rhombohedral PdNiF$_6$ [R$\bar{3}$]
functional: r²SCAN
a-axis lattice constant: 4.887 angstrom
unit-cell edge length c: 13.50 angstrom
density ρ: 4.979 g/cm^3
mean nearest-neighbour (NN) spacing: 1.937 angstrom
separation of the closest pair of atoms: 1.934 angstrom
expt.: a = 4.93, c = 13.7 Å (LiSbF6 type)

PdNb$_2$Te$_6$, atomically thin sheet
functional: r²SCAN
a-axis lattice constant: 3.598 angstrom
b-axis length: 20.31 angstrom
geometric thickness (center to center of the outermost atoms): 4.234 angstrom